Hf on Zr's site next to interstitial O in monoclinic ZrO2 (P21/c) (charge +1, spin 1/2, about C1 symmetry, nucleus: O with 1 O at 1.37 Å, 2 Zr at 2.19 to 2.58 Å and 1 Hf at 2.81 Å, part of the defect and with the most spin) was studied in HSE (remark: this charge is never the stable one), where its smallest-magnitude principal value of the ¹⁷O hyperfine tensor equals 57.3 MHz, its oxygen-17 hyperfine interaction tensor eigenvalue with the middle absolute value equals 59.2 MHz, its ¹⁷O A-tensor eigenvalue of largest magnitude equals -252 MHz and its core contribution to the ¹⁷O Fermi contact term equals 89.2 MHz.